Simulation summary

Calculations on Ge2Se3 [R-3, #148] with r2SCAN+rVV10 yield an enthalpy of formation of -0.07 eV/atom.
Calculations on L12 HfPt3 [Pm-3m] with HSE06 yield an enthalpy of formation of -1.26 eV/atom. Experimentally, HfPt3 (P63/mmc) has a formation enthalpy of -513 kJ/mol (298 K).
With BEEF-vdW, we obtain for MgAu2F8 [C2/m] an enthalpy of formation of -1.81 eV/atom.
With WC, we obtain for BiLi2Na [Immm, #71] an enthalpy of formation of -0.54 eV/atom.
Calculations on SrGeN2O8 [C2/m, #12] with PBEsol yield an enthalpy of formation of -0.91 eV/atom.
With vdW-DF-cx, we obtain for Si4C3Ge [I-42m] an enthalpy of formation of 0.12 eV/atom.
With LDA, we obtain for BaIn2P2 [R-3m] an enthalpy of formation of -0.62 eV/atom.
Calculations on ordered LiCaBr2.5Cl0.5 [P1, #1] with PBEsol yield an enthalpy of formation of -2.01 eV/atom.
Calculations on AlTiIrTa [F-43m, #216] with r²SCAN (remark: not the ground state) yield an enthalpy of formation of -0.60 eV/atom.
With HSE06, we obtain for ZrSc3As2 [P-4m2, #115] (remark: doubtful: it includes the strain energy of another functional's geometry) an enthalpy of formation of -1.07 eV/atom.
With LDA, we obtain for barium gallate [C2, #5] an enthalpy of formation of -2.53 eV/atom.
With LDA, we obtain for defect chalcopyrite cadmium aluminum selenide [I-4, #82] (remark: doubtful: it includes the strain energy of another functional's geometry) an enthalpy of formation of -0.76 eV/atom.
With MACE-MPA-0 (machine-learned potential), we obtain for NiLaSi [I41md, #109] an enthalpy of formation of -0.73 eV/atom.
Calculations on ordered Cd0.25Hg0.25Zn0.5S [P-42m, #111] with PET-OMAD-S (machine-learned potential) yield an enthalpy of formation of -0.60 eV/atom.
Calculations on ordered Sc0.25In0.25Al0.5N [P-4m2, #115] with PBEsol yield an enthalpy of formation of -1.11 eV/atom.
Calculations on Al4N3P [Pm, #6] with r²SCAN yield an enthalpy of formation of -1.20 eV/atom.
With SevenNet-0 (machine-learned potential), we obtain for TiZrHfS6 [P3m1, #156] (remark: doubtful: it includes the strain energy of another functional's geometry) an enthalpy of formation of -1.43 eV/atom.
Calculations on lithium tetraiodoaluminate [I-4, #82] with rVV10 (remark: doubtful: it includes the strain energy of another functional's geometry) yield an enthalpy of formation of -1.21 eV/atom.
Calculations on Y2S3 [P-3m1] with LDA yield an enthalpy of formation of -2.21 eV/atom. Experimentally, Y2S3 (P21/m) has a formation enthalpy of -1180 kJ/mol (298 K).
Calculations on MoSi2C3 [Imm2, #44] with SevenNet-0 (machine-learned potential) yield an enthalpy of formation of 0.07 eV/atom.
With r²SCAN, we obtain for Be4TeO3 [Amm2, #38] an enthalpy of formation of -1.68 eV/atom.
With SevenNet-0 (machine-learned potential), we obtain for CuY2Ca [P4/mmm, #123] an enthalpy of formation of -0.07 eV/atom.
Calculations on Au2HfMg [Fm-3m, #225] with LDA yield an enthalpy of formation of -0.63 eV/atom.
With r2SCAN+D3(BJ), we obtain for SnZr3 [Pmmn, #59] an enthalpy of formation of -0.42 eV/atom.